PBEsol predicts that the (100) surface of Ca2Pd2Ag [Immm] (6.7 Å film) has an electron work function of 3.59 eV. HSE06 gives MgLa2HfO6 [R-3] a theoretical energy gap of 6.31 eV.